Compound  System  Functional  Remark  Decadic logarithm of the rate coefficient in s⁻¹ for reaction out of the adsorbed state at 250 °C
a-SiO2 (4.1 OH/nm²)  reaction O-[C3H9Si]* + HfCp(OMe)3 → O-Hf(C5H5)(OMe)2* + [C3H9Si]OMe (HfCp(OMe)3 = (cyclopentadienyl)trimethoxohafnium) at a full inhibitor layer of (dimethylamino)trimethylsilane (bound by SiMe3(NMe2) + H* → SiC3H9* + C2H7N; 2.8 per nm²), less one molecule per cell,, A = 1.45 nm², P = 10 Pa  transition-state theory on rev-vdW-DF2//r2SCAN+rVV10  not checked against measurements; an unconfirmed saddle; one patch of a glass that a learned potential made; the slab has a lower form; with estimated vibrations  -8.6